Simulation summary

According to r2SCAN+U, Cd1 Cl6 Mn1 Na2 [#146] has a minimum manganese–chlorine bond distance d_min of 2.52 Å, a minimum cadmium–chlorine bond distance d_min of 2.60 Å and a minimum sodium–chlorine bond distance d_min of 2.73 Å.
According to r²SCAN, Ga1 La1 N1 [#166] has an ε2 at 0.5 eV excluding the intraband (Drude) term of 9.5, an ε2 at 0.75 eV excluding the intraband (Drude) term of 6.7, an ε2 at 1 eV excluding the intraband (Drude) term of 6.4, an ε2 at 1.25 eV excluding the intraband (Drude) term of 6.9, an ε2 at 1.5 eV excluding the intraband (Drude) term of 6.6 and an ε2 at 2 eV excluding the intraband (Drude) term of 8.4.
According to r2SCAN+U, PbCrSbO6 [P-31c] has a minimum chromium–oxygen bond distance d_min of 1.98 Å, a minimum antimony–oxygen bond distance d_min of 1.98 Å and a minimum lead–oxygen bond distance d_min of 2.21 Å.
According to r2SCAN+rVV10, Rb2NaGaI4 [P2/m] has a magnitude of the Ga quadrupole coupling constant of 1.90 MHz and a highest ν_NQR(Ga) of 0.952 MHz.
According to r2SCAN+rVV10, the 119Sn Mössbauer resonance in Ba1 Br8 Mn1 Sn2 [#2] has a Sn isomer shift δ (vs. CaSnO₃ or SnO₂) of 3.83 mm/s, a Sn quadrupole splitting of 1.13 mm/s, a Vzz(Sn) of -13.5 ×10²¹ V/m² and a tin electric field gradient (EFG) asymmetry parameter of 0.25.
At the r²SCAN level, Ag4 Cu1 Ga7 [#164] shows a Ga 4p PDOS per atom integrated over occupied states of 2.1 and a Ga 4p-band center vs. EF (occupied states) of -4.13 eV.
According to r²SCAN, Mn6 Ti5 W1 [#65] has a Fermi-level DOS projected onto Ti 3d orbitals (per eV per Ti atom) of 0.45, a Fermi-level DOS projected onto W 5d orbitals (per eV per W atom) of 0.19 and a Fermi-level DOS projected onto Mn 3d orbitals (per eV per Mn atom) of 0.85.
According to r²SCAN, B1 Ca1 Si1 [#187] has a minimum silicon–boron bond distance d_min of 2.05 Å and a minimum calcium–boron bond distance d_min of 2.99 Å.